Task: estimate the PBEsol ΔSCF on r2SCAN+rVV10 geometries result for a surface O atom (bonded to Si, and to Si of the adsorbate; accepting an H bond from O; 0.4 Å below the adsorbate-free surface's top heavy atom) beside the adsorbed product of the step O-H* + SiPh(OMe)3 → O-SiPh(OMe)2* + MeOH on amorphous SiO2 bearing 4.1 OH groups per square nanometer (coverage 0.69 per nm²) (remark: its lab check passed, but had no case like this; one small patch, and a learned potential made the glass; the surface is metastable, as it has a lower form; the product may have lower forms).
Answer: O 1s XPS binding energy referred to the vacuum level of the surface before adsorption and calibrated to a single measured peak 538.29 eV and O 1s binding energy shift relative to the substrate peak 0.13 eV

Q: What does r2SCAN ΔSCF on r2SCAN+rVV10 geometries give for a surface O atom (bonded to H and 2 Al, and to Mg of the adsorbate; donating an H bond to O; 1.3 Å below the adsorbate-free surface's top heavy atom) beside intact adsorbed MgCp2 on amorphous Al2O3 bearing 7.2 OH groups per square nanometer (coverage 0.90 per nm²) (remark: its lab check passed, but had no case like this; one small patch, and a learned potential made the glass; the surface is metastable, as it has a lower form; partly dissociated, with a bond stretched by over 18%; a bond of the surface opens)?
A: The O 1s XPS binding energy referred to the vacuum level of the surface before adsorption and calibrated to a single measured peak is 537.36 eV, the O 1s binding energy shift relative to the substrate peak is 1.33 eV, the O 1s CLS in the initial-state approximation, relative to the substrate peak is 0.94 eV and the screening component of the substrate-referenced oxygen 1s binding-energy shift is 0.39 eV.

Task: estimate the PBEsol ΔSCF on r2SCAN+rVV10 geometries result for an O atom (bonded to H and C, and to Hf of the surface; donating an H bond to F) of intact adsorbed MeOH on fluorinated (-111) surface of monoclinic HfO2 with 18.3 F atoms per nm² (coverage 0.76 per nm²) (remark: its lab check passed, but had no case like this; the surface is metastable, as it has a lower form; a bond of the surface opens).
Answer: O 1s XPS binding energy referred to the vacuum level of the surface before adsorption and calibrated to a single measured peak 540.03 eV and O 1s binding energy shift relative to the substrate peak 2.20 eV